Simulation summary

According to DFT-r2SCAN, Cr2NiRh5 (space group I4/mmm) has a quadrupole coupling size (Ni) of 4.90 MHz and a highest NQR line (Ni) of 2.45 MHz. At the DFT-r2SCAN level, Ba6Sr12Ca (space group R-3) shows a quadrupole coupling size (Ca) of 0.646 MHz and a highest NQR line (Ca) of 0.139 MHz. According to DFT-r2SCAN, PdIr2Cr (space group R-3m) has a quadrupole coupling size (Pd) of 19.0 MHz and a highest NQR line (Pd) of 5.61 MHz. At the DFT-r2SCAN level, Ga3Ru2NiZr3 (space group P-62m) shows a quadrupole coupling size (Ni) of 15.5 MHz, a highest NQR line (Ni) of 7.73 MHz, a field gradient Vzz (Ru) of 9.85 ×10²¹ V/m², a field gradient's asymmetry (Ru) of 0.00, a quadrupole coupling size (Ru) of 110 MHz and a highest NQR line (Ru) of 32.9 MHz.